crystal & symmetry & theory & result \\
\hline
YMgPt4Si2 & Amm2 & DFT (r2SCAN) & closest Pt–Si contact distance 2.42 Å; closest Mg–Si contact distance 2.79 Å; closest Y–Si contact distance 2.86 Å \\
orthorhombic Ba$_2$Co(SeO$_3$)$_2$Cl$_2$ & Pnnm & r2SCAN+U & Cl 3p orbital occupancy per atom 5.7; centre of gravity of the occupied Cl 3p states with respect to the top of the valence band -1.54 eV; O 2p orbital occupancy per atom 5.0; centre of gravity of the occupied O 2p states with respect to the top of the valence band -2.81 eV \\
MnTaVO6 & P-31c & r2SCAN+U & B/G ratio 2.00; longitudinal sound velocity v$_L$ 5.90 km s⁻¹; transverse sound velocity 3.23 km s⁻¹; average speed of sound 3.60 km s⁻¹; T$_D$ 480 K; theoretical minimum κ$_L$ 1.4 W m-1 K-1 \\
monoclinic AgAsSe$_3$F$_6$ & C2/m & hybrid DFT (HSE06) & calculated band-gap energy 2.74 eV \\
MnPaO5 & C2/c & DFT (r2SCAN) & average Bader volume of Mn 6.5 Å³; average Bader volume of Pa 15.2 Å³; average Bader volume of O 13.5 Å³ \\
hexagonal Ba$_2$SrZn$_6$ intermetallic & P6/mmm & DFT (r2SCAN) & avg. Bader charge (Ba) 1.16 e; avg. Bader charge (Sr) 1.35 e; avg. Bader charge (Zn) -0.61 e \\
monoclinic C$_{12}$H$_{10}$Br$_2$FeN$_2$O$_6$ & P2$_1$/c & r2SCAN+rVV10 & m$_e$* (18° from [001]) 5.2 m_0; effective mass of electrons along the crystallographic b axis 6.7 m_0; CB effective mass m$_e$* at 18° from the a* direction 13 m_0 \\
orthorhombic rubidium gold vanadium selenide (Rb$_2$AuVSe$_4$) & Fddd & r2SCAN+rVV10 & Se 4p orbital occupancy per atom 4.7; centre of gravity of the occupied Se 4p states with respect to the top of the valence band -2.40 eV \\